Simulation summary

Formula	Symmetry	Theory	Bulk modulus [GPa]
Ni3Li2F8	P4332, No. 212	r2SCAN+U	55
Ti3ZrC2	R-3m, No. 166	DFT-r2SCAN	142
Ta3Mg5N8	R-3m, No. 166	DFT-r2SCAN	212
ThGeTe	I4/mmm, No. 139	DFT-r2SCAN	78
YKC8O8	P4/mcc, No. 124	DFT-r2SCAN	49
TiP	I41md, No. 109	DFT-r2SCAN	135
Ag2Ba2O5	Pna21, No. 33	r2SCAN+U+rVV10	39
CsBaBr3	R3c	r2SCAN+rVV10	15
SnK2O3	Pnma, No. 62	DFT-r2SCAN	52
Cd4TeSe3	Pmm2, No. 25	r2SCAN+rVV10	51
Ba3SiO5	I4/mcm, No. 140	DFT-r2SCAN	83
CuV2O6	P-1	DFT-r2SCAN	42